DFT results

crystal, space group, case, theory, result
HgVS2, Pmc21, spins ferromagnetic, v2-sregTM, average DOS within approximately ±0.4 eV of the Fermi level 0.394 states/eV per atom; spin polarisation near the Fermi level -46.37 %; maximum local spin moment 0.675 Bohr magnetons
monoclinic Sc4SiGeTe2, P2/m, -, SCAN, average DOS within approximately ±0.2 eV of the Fermi level 0.147 states/eV per atom
rhombohedral In2Ag3Cu3, R-3m, "(10-10) biaxial strain, ε_∥ = +3%, ε_⊥ = 0", r2SCAN, average in-plane stress (tensile positive) 5.716 GPa
tetragonal AuCoTi4, P4/mmm, -, PBEsol, cell volume per atom 15.1 Å³ per atom